Simulation summary

Calculations on Ge substituting for C in Mo3Al2C (P4132) (1 in 4) with HISS yield a density of states within about 0.4 eV of the Fermi energy of 0.416 states/eV per atom.
With DFT-LDA, we obtain for Hf substituting for Zr in hexagonal ZrP (P63/mmc) (1 in 16) a density of states within about 0.4 eV of the Fermi energy of 0.309 states/eV per atom.
With r²SCAN, we obtain for a neutral missing Hf atom (VHf) (site 1 of 3) in Hf3Ti2NbO10 (Cm) (supercell size: 48 atoms) a density of states within about 0.4 eV of the Fermi energy of 0.146 states/eV per atom, a spin polarization around the Fermi energy of 59.97 %, a net spin magnetic moment per cell of 5 μB and a maximum local spin moment of 0.683 μB.
Calculations on substitutional Zr on the Hf site (ZrHf) in HfTi5AlC3 (R3m) (1 out of 4) with r²SCAN+SOC yield a density of states within about 0.4 eV of the Fermi energy of 0.478 states/eV per atom.